Simulation summary

HSE06 hybrid DFT gives Cs5KS6 (Amm2, No. 38) (remark: doubtful: it includes the strain energy of another functional's geometry) an energy of mixing ΔE_mix (reference states: KS and CsS, both in space group P-62m) of 1.84 meV atom⁻¹.
TPSS gives CsK5S6 (Amm2, No. 38) (remark: doubtful: it includes the strain energy of another functional's geometry) an energy of mixing ΔE_mix (reference states: KS and CsS, both in space group P-62m) of 6.38 meV atom⁻¹.
TPSS gives CsKS2 (P-62m, No. 189) (remark: doubtful: it includes the strain energy of another functional's geometry) an energy of mixing ΔE_mix (reference states: KS and CsS, both in space group P-62m) of 9.247 meV atom⁻¹.